Ca2Ge (dicalcium germanide) (P-62m, No. 189)
functional: r²SCAN
rigidity modulus: 27 GPa
Young's modulus of elasticity: 66 GPa

Zn4In3GaAs4Te4 (Cm)
functional: r2SCAN+rVV10
rigidity modulus: 28 GPa
Young's modulus of elasticity: 73 GPa

LiIn2N2 (P63/mmc)
functional: r²SCAN
rigidity modulus: 57 GPa
Young's modulus of elasticity: 145 GPa

Hg(UO2)2(SeO4)3 (P-1)
functional: r2SCAN+rVV10
rigidity modulus: 18 GPa
Young's modulus of elasticity: 45 GPa

Mg3YCaLiN4 (P3m1, No. 156)
functional: r2SCAN+rVV10
rigidity modulus: 87 GPa
Young's modulus of elasticity: 211 GPa

NbLa3O7 (Cmcm, No. 63)
functional: r²SCAN
rigidity modulus: 70 GPa
Young's modulus of elasticity: 178 GPa

Ga2BeGeAs4 (I-42m, No. 121)
functional: r2SCAN+rVV10
rigidity modulus: 53 GPa
Young's modulus of elasticity: 128 GPa

ZnIn2GeN4 (I-4)
functional: r²SCAN
rigidity modulus: 74 GPa
Young's modulus of elasticity: 192 GPa

KHf2V3O12 (R-3c)
functional: r²SCAN
rigidity modulus: 38 GPa
Young's modulus of elasticity: 101 GPa

Ti5Ge4 (P63/mcm)
functional: r²SCAN
rigidity modulus: 95 GPa
Young's modulus of elasticity: 231 GPa

In24GeBi22Te (P-4m2)
functional: r2SCAN+rVV10
rigidity modulus: 17 GPa
Young's modulus of elasticity: 44 GPa

Lu2Te3 (lutetium sesquitelluride) (C2/m, No. 12)
functional: r2SCAN+D4
rigidity modulus: 17 GPa
Young's modulus of elasticity: 42 GPa

NbCoP (Pnma)
functional: r²SCAN
rigidity modulus: 131 GPa
Young's modulus of elasticity: 333 GPa

ZnMg2O3 (Fddd, No. 70)
functional: r2SCAN+rVV10
rigidity modulus: 112 GPa
Young's modulus of elasticity: 277 GPa

Ni2Co3O8 (C2/m)
functional: r²SCAN
rigidity modulus: 94 GPa
Young's modulus of elasticity: 241 GPa

AlPd3NiSi3 (R3, No. 146)
functional: r²SCAN
rigidity modulus: 36 GPa
Young's modulus of elasticity: 101 GPa

MgSi2O5 (P2/c)
functional: r²SCAN
rigidity modulus: 58 GPa
Young's modulus of elasticity: 142 GPa

TiSmO3 (Pnma, No. 62)
functional: r²SCAN
rigidity modulus: 78 GPa
Young's modulus of elasticity: 207 GPa

NaSn2P3O12 (R-3, No. 148)
functional: r²SCAN
rigidity modulus: 47 GPa
Young's modulus of elasticity: 112 GPa

Pt3Mo (C2/m, No. 12)
functional: r²SCAN
rigidity modulus: 127 GPa
Young's modulus of elasticity: 332 GPa

Zr8Ru2N5 (P4/mmm)
functional: r²SCAN
rigidity modulus: 116 GPa
Young's modulus of elasticity: 296 GPa

LiN3O4·2H2O (C2/c, No. 15)
functional: r2SCAN+rVV10
rigidity modulus: 12 GPa
Young's modulus of elasticity: 31 GPa

Re2W2O13 (C2, No. 5)
functional: r2SCAN+U+rVV10
rigidity modulus: 20 GPa
Young's modulus of elasticity: 49 GPa

ReSi15N32 (R-3, No. 148)
functional: r²SCAN
rigidity modulus: 339 GPa
Young's modulus of elasticity: 766 GPa